## Cd2Mg2Se3S (No. 1)
HSE results
remark: doubtful: it includes the strain energy of another functional's geometry
mixing energy relative to MgCdSe2 and MgCdS2 in the Pc structure: -4.635 meV atom⁻¹